{"formula": "Ti-substituted Pca2₁ Hf0.5Zr0.5O2, 6.25% of cation sites", "case": "lattice-matched to the polar phase's (111) plane under -3% biaxial strain, own minimum-energy orientation, cation disorder from a single Hf15Zr15Ti2O64 SQS", "xc": "r2SCAN+rVV10", "mean Bader charge on Ti atoms [e]": 2.35, "mean Bader charge on Hf atoms [e]": 2.72, "mean Bader charge on Zr atoms [e]": 2.68, "mean Bader charge on O atoms [e]": -1.34}
{"formula": "antipolar o-ZrO2 (Pbca) with Ti substituted at 18.8% of the cation sites", "case": "zero stress, one Zr26Ti6O64 special quasirandom structure (SQS)", "xc": "r2SCAN+rVV10", "mean Bader charge on Ti atoms [e]": 2.35, "mean Bader charge on Zr atoms [e]": 2.69, "mean Bader charge on O atoms [e]": -1.31}
{"formula": "Ti-substituted Pca2₁ HfO2, 3.12% of cation sites", "case": "zero stress, one Hf31TiO64 special quasirandom structure (SQS)", "xc": "r2SCAN+rVV10", "mean Bader charge on Ti atoms [e]": 2.36, "mean Bader charge on Hf atoms [e]": 2.73, "mean Bader charge on O atoms [e]": -1.36}
{"formula": "tetragonal (P42/nmc) ZrO2 with Ti on 6.25% of the cation sites", "case": "clamped to the polar phase's (111) plane at +1% biaxial strain, in its own lowest orientation, one quasi-random Zr30Ti2O64 cell", "xc": "r2SCAN+rVV10", "mean Bader charge on Ti atoms [e]": 2.34, "mean Bader charge on Zr atoms [e]": 2.69, "mean Bader charge on O atoms [e]": -1.34}
{"formula": "Ti-substituted Pca2₁ HfO2, 6.25% of cation sites", "case": "zero stress, one Hf30Ti2O64 special quasirandom structure (SQS)", "xc": "r2SCAN+rVV10", "mean Bader charge on Ti atoms [e]": 2.36, "mean Bader charge on Hf atoms [e]": 2.73, "mean Bader charge on O atoms [e]": -1.35}
{"formula": "tetragonal (P42/nmc) Hf0.5Zr0.5O2 with Ti on 12.5% of the cation sites", "case": "clamped to the polar phase's (001) plane at +2% biaxial strain, in its own lowest orientation, one quasi-random Hf14Zr14Ti4O64 cell", "xc": "r2SCAN+rVV10", "remark": "the tetragonal cell is distorted, and is tetragonal only on average", "mean Bader charge on Ti atoms [e]": 2.34, "mean Bader charge on Hf atoms [e]": 2.73, "mean Bader charge on Zr atoms [e]": 2.70, "mean Bader charge on O atoms [e]": -1.33}
{"formula": "antipolar o-ZrO2 (Pbca) with Ti substituted at 9.38% of the cation sites", "case": "zero stress, one Zr29Ti3O64 special quasirandom structure (SQS)", "xc": "r2SCAN+rVV10", "mean Bader charge on Ti atoms [e]": 2.35, "mean Bader charge on Zr atoms [e]": 2.69, "mean Bader charge on O atoms [e]": -1.33}
{"formula": "Ti-substituted Pca2₁ HfO2, 6.25% of cation sites", "case": "(001) film, 0% epitaxial strain, one Hf30Ti2O64 SQS supercell", "xc": "r2SCAN+rVV10", "mean Bader charge on Ti atoms [e]": 2.36, "mean Bader charge on Hf atoms [e]": 2.73, "mean Bader charge on O atoms [e]": -1.35}
{"formula": "Ti-doped m-ZrO2 (P21/c), 12.5 cat% Ti", "case": "zero stress, one Zr28Ti4O64 special quasirandom structure (SQS)", "xc": "r2SCAN+rVV10", "mean Bader charge on Ti atoms [e]": 2.35, "mean Bader charge on Zr atoms [e]": 2.68, "mean Bader charge on O atoms [e]": -1.32}
{"formula": "antipolar o-ZrO2 (Pbca) with Ti substituted at 6.25% of the cation sites", "case": "zero stress, one Zr30Ti2O64 special quasirandom structure (SQS)", "xc": "r2SCAN+rVV10", "mean Bader charge on Ti atoms [e]": 2.36, "mean Bader charge on Zr atoms [e]": 2.69, "mean Bader charge on O atoms [e]": -1.33}